compound	case	functional	remark	energy above the wurtzite film [meV per formula unit]
layered hexagonal (held flat) Al0.67Sc0.33N with B on 8.33% of the cation sites	clamped to the wurtzite phase's (0001) plane at -3% biaxial strain, one quasi-random Al28Sc16B4N48 cell	DFT (PBEsol)	not checked against measurements	281.2
Sc-substituted AlN in the layered hexagonal phase, kept flat, with Sc at 41.7% cation-site occupancy	clamped to the wurtzite phase's (0001) plane at +1% biaxial strain, one quasi-random Al28Sc20N48 cell	DFT (r2SCAN)	not checked against measurements	130.3
Ga-substituted Al₀.₆₇Sc₀.₃₃N in the layered hexagonal phase, kept flat, with Ga at 16.7% cation-site occupancy	clamped to the wurtzite phase's (0001) plane at +1% biaxial strain, one quasi-random Al24Sc16Ga8N48 cell	DFT-LDA	not checked against measurements	166.6
layered hexagonal (held flat) GaN with B on 16.7% of the cation sites	clamped to the wurtzite phase's (0001) plane at -3% biaxial strain, one quasi-random Ga40B8N48 cell	r2SCAN+rVV10	not checked against measurements	462.8
layered hexagonal (held flat) AlN with Sc on 33.3% of the cation sites	clamped to the wurtzite phase's (0001) plane at +2% biaxial strain, one quasi-random Al32Sc16N48 cell	DFT (r2SCAN)	not checked against measurements	124.2
Sc-substituted AlN in the layered hexagonal phase, kept flat, with Sc at 16.7% cation-site occupancy	clamped to the wurtzite phase's (0001) plane at +2% biaxial strain, one quasi-random Al40Sc8N48 cell	DFT-LDA	not checked against measurements	153.2
layered hexagonal (held flat) GaN with Sc on 41.7% of the cation sites	clamped to the wurtzite phase's (0001) plane at -2% biaxial strain, one quasi-random Ga28Sc20N48 cell	DFT-LDA	not checked against measurements	378.5
La-substituted AlN in the layered hexagonal phase, kept flat, with La at 8.33% cation-site occupancy	clamped to the wurtzite phase's (0001) plane at 0% biaxial strain, one quasi-random Al44La4N48 cell	DFT (r2SCAN)	not checked against measurements	444.3
Ga-substituted Al₀.₇₅Sc₀.₂₅N in the layered hexagonal phase, kept flat, with Ga at 8.33% cation-site occupancy	clamped to the wurtzite phase's (0001) plane at -2% biaxial strain, one quasi-random Al32Sc12Ga4N48 cell	r2SCAN+rVV10	not checked against measurements	463.5
In-substituted AlN in the layered hexagonal phase, kept flat, with In at 16.7% cation-site occupancy	clamped to the wurtzite phase's (0001) plane at -3% biaxial strain, one quasi-random Al40In8N48 cell	HSE06 on r2SCAN+rVV10 geometries	not checked against measurements	710.5
Lu-substituted AlN in the layered hexagonal phase, kept flat, with Lu at 8.33% cation-site occupancy	clamped to the wurtzite phase's (0001) plane at 0% biaxial strain, one quasi-random Al44Lu4N48 cell	DFT (r2SCAN)	not checked against measurements	407.2
La-substituted GaN in the layered hexagonal phase, kept flat, with La at 8.33% cation-site occupancy	clamped to the wurtzite phase's (0001) plane at +1% biaxial strain, one quasi-random Ga44La4N48 cell	DFT (r2SCAN)	not checked against measurements	461.7